| Formula | Space group | Case | Theory | Result |
|---|---|---|---|---|
| Cu$_{2}$ZnZr$_{3}$ | Fd$\bar{3}$m | at 3 GPa | PBEsol | density of states within about 0.4 eV of the Fermi level 0.979 states/eV per atom |
| Co$_{2}$NiRu$_{3}$ | P$\bar{3}$m1 | - | PW91 | density of states within about 0.2 eV of the Fermi level 1.357 states/eV per atom; spin polarisation near the Fermi level -8.05 %; largest spin moment on one atom 1.125 μB |
| GeO$_{8}$Si$_{2}$Sn | Pm | - | MACE-MPA-0 (machine-learned potential) | bulk modulus 228 GPa |
| Ga$_{3}$Hf$_{2}$Mn | Pbcm | - | PBE | net moment 0.48 μB/atom |